First-principles data

With r2SCAN+rVV10 on r2SCAN geometries, we obtain for cleavage along the (211) plane of LiF (lithium fluoride) in Fm-3m (cleavage across an interplanar gap of 0.81 Å, exposing Li and F atoms on each side) (remark: not checked against measurements; the clean faces are a reconstruction, which may need heat to form) a relaxed cleavage energy (sum over both faces, 1×1 cell) of 2.35 J/m^2.
Calculations on cleavage along a (111) plane doped with Pt at Ir sites in Ir (iridium) in Fm-3m (Pt coverage 3.91 atoms nm⁻² or 1 per 4 primitive 1×1 cells, no net cell charge, cleavage through a 2.22 Å interlayer gap) with PBEsol on rescaled r2SCAN geometries (remark: not checked against measurements) yield a Griffith work of fracture after relaxation (both fracture surfaces together) of 4.98 J/m^2.
With r2SCAN, we obtain for cleavage along the (111) plane of PbTe (lead monotelluride) in Fm-3m (for a stepped cleave in a cell measuring 4.62 by 8.00 Å) (remark: not checked against measurements; may depend on the slab's thickness) an ideal work of separation to form two relaxed surfaces in the most favorable configuration found with r2SCAN of 0.667 J/m^2.
With r2SCAN+rVV10 on r2SCAN geometries, we obtain for cleavage on the (110) plane of V in Im-3m (cut between atomic planes 2.11 Å apart) (remark: not checked against measurements; r2SCAN probably overstates the clean faces' magnetism) a relaxed cleavage energy (sum over both faces, 1×1 cell) of 5.80 J/m^2, a sum of the unrelaxed surface energies of the two cleavage faces (γ1 + γ2) of 5.92 J/m^2 and a critical stress σc for rigid cleavage, estimated at the r²SCAN peak-stress opening of 32.3 GPa.